| formula | symmetry | method | result |
|---|---|---|---|
| ScWO4 | Cmmm | r²SCAN+U | free path beyond which half of the heat is carried at 300 K by the Boltzmann equation in r2SCAN+U 37.3 nm; share of the heat-carrying phonons' scattering that is by four-phonon collisions at 300 K by the Boltzmann equation in r2SCAN+U 5.2 % |
| Mg2Ni3O5 | Immm | r²SCAN+U | free path beyond which half of the heat is carried at 300 K by the Boltzmann equation in r2SCAN+U 270.3 nm; share of the heat-carrying phonons' scattering that is by four-phonon collisions in r2SCAN+U at 300 K 5.04 % |
| beta-NiC₂O₄ | - | r²SCAN+U | free path beyond which half of the heat is carried at 300 K by the Boltzmann equation in r2SCAN+U 22.1 nm; share of the heat-carrying phonons' scattering that is by four-phonon collisions at 300 K by the Boltzmann equation in r2SCAN+U 11.0 % |
| tetragonal MnMg₃O₄ | I4/mmm | r²SCAN+U | free path beyond which half of the heat is carried at 300 K by the Boltzmann equation in r2SCAN+U 105.6 nm; share of the heat-carrying phonons' scattering that is by four-phonon collisions at 300 K by the Boltzmann equation in r2SCAN+U 6.9 % |
| Ba4CaMn2MoO12 | R3m | r²SCAN+U | free path beyond which half of the heat is carried at 300 K by the Boltzmann equation in r2SCAN+U 3.2 nm; share of the heat-carrying phonons' scattering that is by four-phonon collisions at 300 K by the Boltzmann equation in r2SCAN+U 22.9 % |
| Ba3Fe2TiO8 | Ama2 | r²SCAN+U | free path beyond which half of the heat is carried at 300 K by the Boltzmann equation in r2SCAN+U 30.2 nm; share of the heat-carrying phonons' scattering that is by four-phonon collisions at 300 K by the Boltzmann equation in r2SCAN+U 6.0 % |
| monoclinic TiMnSm₂O₆ | P2₁/c | r²SCAN+U | free path beyond which half of the heat is carried at 300 K by the Boltzmann equation in r2SCAN+U 49.4 nm; share of the heat-carrying phonons' scattering that is by four-phonon collisions at 300 K by the Boltzmann equation in r2SCAN+U 10.0 %; share of the lattice thermal conductivity in r2SCAN+U at 300 K that is left in grains of 50 nm 58.9 % |
| rhombohedral MoSc₃O₆ | R3̄ | r²SCAN+U | free path beyond which half of the heat is carried at 300 K by the Boltzmann equation in r2SCAN+U 64.1 nm; share of the heat-carrying phonons' scattering that is by four-phonon collisions at 300 K by the Boltzmann equation in r2SCAN+U 2.7 % |
| monoclinic MnBiO₃ | C2/c | r²SCAN+U | free path beyond which half of the heat is carried at 300 K by the Boltzmann equation in r2SCAN+U 20.3 nm; share of the heat-carrying phonons' scattering that is by four-phonon collisions at 300 K by the Boltzmann equation in r2SCAN+U 13.9 % |
| trigonal Co₂CaF₆ | P3̄1m | r²SCAN+U | free path beyond which half of the heat is carried at 300 K by the Boltzmann equation in r2SCAN+U 17.9 nm; share of the heat-carrying phonons' scattering that is by four-phonon collisions at 300 K by the Boltzmann equation in r2SCAN+U 9.1 % |
| NiSnF4 | P-1 | r²SCAN+U | free path beyond which half of the heat is carried at 300 K by the Boltzmann equation in r2SCAN+U 3.5 nm; share of the heat-carrying phonons' scattering that is by four-phonon collisions at 300 K by the Boltzmann equation in r2SCAN+U 21.0 % |
| monoclinic V₃NbO₈ | Cm | r²SCAN+U | free path beyond which half of the heat is carried at 300 K by the Boltzmann equation in r2SCAN+U 36.2 nm; share of the heat-carrying phonons' scattering that is by four-phonon collisions at 300 K by the Boltzmann equation in r2SCAN+U 6.9 % |